According to r2SCAN, a Ga atom (bonded to 4 O; 2.77 Å from the defect) at interstitial H (charge -1; as H on metal; nearest metals Ga at 1.5 Å, Ga at 2.7 Å, Ga at 2.8 Å, Ga at 3.2 Å and Zn at 3.3 Å) in underdense amorphous InGaZnO$_{4}$ of density 5.53 g/cm³ (remark: not checked against measurements; a learned potential made the glass; usually not the lowest form at this charge; includes a lasting rearrangement of the glass; without the cell's charged background, about 0.2 eV higher per unit of positive charge; with the core hole its sign may differ) has a Ga 1s binding energy shift without final-state effects, relative to the Ga average in the defect-free film of -0.07 eV and a defect-induced initial-state shift in the Ga 1s binding energy of the same atom of 0.29 eV. According to PBEsol, perovskite SrTiO3 with 1 Bi for Sr and 1 Na for Sr in 8 formula units (lowest arrangement found, stress-free, space group P1, pseudocubic axes a ≤ b ≤ c) (remark: the same calculation in PBEsol on the r2SCAN+rVV10 structure missed its lab check; functionals give different space groups) has an aa component of the electronic dielectric tensor of 6.25, a b-axis optical permittivity of 6.15 and a c-axis electronic dielectric constant of 5.94.